{"formula": "Co17Y2H3", "sg": "No. 166", "xc": "r2SCAN meta-GGA", "crystal density [g/cm³]": 8.11}
{"formula": "Ra3InS4Cl", "sg": "I4/mcm", "xc": "r2SCAN+rVV10", "average net Bader charge per Ra atom [e]": 1.55, "average net Bader charge per In atom [e]": 1.30, "average net Bader charge per S atom [e]": -1.27, "average net Bader charge per Cl atom [e]": -0.85}
{"formula": "La(SeO3)F", "sg": "P21/m", "xc": "r2SCAN meta-GGA", "remark": "elastically unstable", "elastic modulus c46 [GPa]": -6.6}
{"formula": "Zn5ZrSc2", "sg": "No. 139", "xc": "r2SCAN meta-GGA", "bare Drude plasma energy [eV]": 2.89, "smallest principal value of unscreened ħω_p [eV]": 2.69, "lowest bulk plasmon energy [eV]": 14.02, "solar absorptance of an opaque sample [%]": 45, "fraction of daylight transmitted by a 10-nm-thick film [%]": 24, "width of the hyperbolic frequency range [eV]": 0.00}
{"formula": "RbAuGeSe3", "sg": "C2/m", "xc": "r2SCAN+rVV10", "formation energy [eV/atom]": -0.61}
{"formula": "NiFe2P2O8", "sg": "No. 4", "xc": "HSE06 hybrid DFT", "largest magnitude of the magnetisation integrated over one Fe-centred atomic sphere [μB]": 3.50, "largest magnitude of the magnetisation integrated over one Ni-centred atomic sphere [μB]": 1.74}
{"formula": "NbTl2Br4F2", "sg": "No. 139", "xc": "r2SCAN+rVV10", "formation energy [eV/atom]": -1.65}
{"formula": "VIrCaO6", "sg": "No. 15", "xc": "r2SCAN meta-GGA", "elastic modulus c46 [GPa]": 20.3}
{"formula": "BiAgCa2Se4", "sg": "No. 10", "xc": "r2SCAN shifted to the HSE06 gap+SOC", "zero-frequency electronic refractive index": 2.99, "electronic contribution to the dielectric constant": 8.93, "refractive index at 589 nm": 3.38, "birefringence in the long-wavelength limit": 0.185, "birefringence value (Δn) at λ = 589 nm": 0.338, "lowest photon energy with direct absorption coefficient α_dir ≥ 1 μm⁻¹ [eV]": 1.19}
{"formula": "NpCa2F8", "sg": "No. 139", "xc": "r2SCAN+U", "Np-projected spin moment magnitude from a calculation with spin-orbit coupling [μB]": 2.53, "net spin moment with SOC [μB per formula unit]": 2.88}
{"formula": "CaInVCl6", "sg": "P312", "xc": "r2SCAN+U+rVV10 shifted to the HSE06 gap", "ordinary-ray index of refraction at a wavelength of 589 nm": 1.87, "refractive index n in the crystallographic c direction at λ = 589 nm": 2.05}
{"formula": "Zn2HgK2Se4", "sg": "No. 12", "xc": "r2SCAN+rVV10", "Zn quadrupolar coupling constant CQ (absolute value) [MHz]": 8.43, "frequency of the uppermost Zn NQR line [MHz]": 2.28}
{"formula": "Mn2Fr3Br8", "sg": "No. 166", "xc": "r2SCAN+U+rVV10", "formation energy [eV/atom]": -1.48}
{"formula": "Y2SmLi3Se6", "sg": "No. 12", "xc": "r2SCAN meta-GGA", "formation energy [eV/atom]": -1.95}
{"formula": "PtIrCo6", "sg": "No. 187", "xc": "r2SCAN meta-GGA", "imaginary part of the dielectric constant due to interband transitions at 0.5 eV": 53, "imaginary part of the dielectric constant due to interband transitions at 0.75 eV": 34, "imaginary part of the dielectric constant due to interband transitions at 1 eV": 31, "imaginary part of the dielectric constant due to interband transitions at 1.25 eV": 39, "imaginary part of the dielectric constant due to interband transitions at 1.5 eV": 45, "imaginary part of the dielectric constant due to interband transitions at 2 eV": 39}
{"formula": "Zr2CoCuZn", "sg": "P21/m", "xc": "r2SCAN meta-GGA", "shear modulus [GPa]": 39.6, "Young modulus [GPa]": 107, "transverse contraction ratio": 0.35, "crystal density [g/cm³]": 7.57, "bulk modulus under hydrostatic loading [GPa]": 115, "universal anisotropy factor AU": 2.2}